First-principles data

DFT (r2SCAN) run on clean (110) surface of copper, recoil ejection of Cu from the surface, kick along the outward normal to the Cu atom, which has 11 Cu-Cu bonds to the surface and lies 1.14 Å below the highest atom, 0.72 nm² cell at 0 K finished: mean length of its Cu-Cu bonds to the surface (before the kick) = 2.52 Å, Bader effective charge of the struck copper atom before momentum transfer = -0.01 e, average QTAIM charge of the Cu atoms directly bonded to it before the impulse = 0.00 e